1. danburite (CaSi2B2O8): G₀W₀@r2SCAN calculated minimum direct gap minus fundamental gap from G0W0, excluding exciton binding 0.00 eV